- rutile TiO2 (space group P42/mnm): HSE06+BSE refractive index n at 589 nm with electron-hole interaction 2.724 [experimental value: refractive index = 2.7 (rutile, pigment)]
- cubic Ba2O6SnZr (space group Fm-3m, #225), at 1.5 GPa: HSE06+BSE refractive index n at 589 nm with electron-hole interaction 2.153
- YIn2ScO6 (space group P1), on the lattice of La2YScO6: HSE06+BSE refractive index n at 589 nm with electron-hole interaction 2.348
- chalcopyrite-type CuN2P: HSE06+BSE refractive index n at 589 nm with electron-hole interaction 2.442
- tetragonal Al2BInN4 (space group P-42m, #111), at 10 GPa: HSE06+BSE refractive index n at 589 nm with electron-hole interaction 2.397
- 4H-zinc monosulfide (space group P63mc, #186), uniaxial strain ∥ [11-20]: +2%: HSE06+BSE refractive index n at 589 nm with electron-hole interaction 2.567 [experimental value: unstrained ZnS (phase not stated): refractive index = 2.35 (nominal, over 0.4-20 um)]
- tetragonal perovskite strontium hafnium oxide, +1.5% biaxial strain parallel to (100): HSE06+BSE refractive index n at 589 nm with electron-hole interaction 2.137
- MgB2GeN4 (space group I-42m), +1.2% uniaxial strain along [100]: G0W0+BSE refractive index n at 589 nm with electron-hole interaction 2.281
- tetragonal AlGa2N4Sc (space group P-42m, #111): HSE06+BSE refractive index n at 589 nm with electron-hole interaction 2.547
- tetragonal barium zirconium oxide (BaZrO3) (space group I4/mcm, #140), +3% biaxial strain parallel to (001): HSE06+BSE refractive index n at 589 nm with electron-hole interaction 2.241
- CaAl2S4 (space group I422): HSE06+BSE refractive index n at 589 nm with electron-hole interaction 2.416
- 3C-carborundum (space group F-43m, #216), +1.5% biaxial strain parallel to (111): HSE06+BSE refractive index n at 589 nm with electron-hole interaction 2.779 [experimental value: unstrained SiC (β, F-43m): refractive index = 2.647 (at 589 nm)]
- orthorhombic distrontium stannate (Sr2SnO4) (space group Cmce, #64), -3% equibiaxial strain in (100), other strain components zero: HSE06+BSE refractive index n at 589 nm with electron-hole interaction 1.996
- B1 aluminium nitride, shear strain of +3.6% between the [110] and [001] directions: HSE06+BSE refractive index n at 589 nm with electron-hole interaction 2.386 [experimental value: unstrained AlN (P63mc): refractive index = 2.15 (infrared)]
- InSiO3 (space group P-31m): HSE06+BSE refractive index n at 589 nm with electron-hole interaction 1.951
- orthorhombic AlBN2 (space group Pmn21, #31), at 12 GPa: HSE06+BSE refractive index n at 589 nm with electron-hole interaction 2.207
- tetragonal CsF5Pb2 (space group I4/mmm, #139), uniaxial strain ∥ [100]: -0.8%: HSE06+BSE refractive index n at 589 nm with electron-hole interaction 2.024
- aluminium arsenide (AlAs): HSE06+BSE refractive index n at 589 nm with electron-hole interaction 3.431 [experimental value: refractive index = 3.2 (300 K)]
- monoclinic AlLi2S3SeY (space group Pm, #6): G0W0+BSE refractive index n at 589 nm with electron-hole interaction 2.641
- 2H-silver gallate: HSE06+BSE refractive index n at 589 nm with electron-hole interaction 2.500
- Ca4TeO3 (space group Pm-3m): HSE06+BSE refractive index n at 589 nm with electron-hole interaction 2.362
- K2NiF4-type dibarium stannate, uniaxial strain ∥ [001]: -1%: G0W0+BSE refractive index n at 589 nm with electron-hole interaction 2.078
- monoclinic AcAlLi2SSe3 (space group Cm, #8): HSE06+BSE refractive index n at 589 nm with electron-hole interaction 2.631
- hexagonal lanthanum lutetium oxide (LaLuO3) (space group P63/mmc, #194), in the unit cell of LaScO3: HSE06+BSE refractive index n at 589 nm with electron-hole interaction 2.094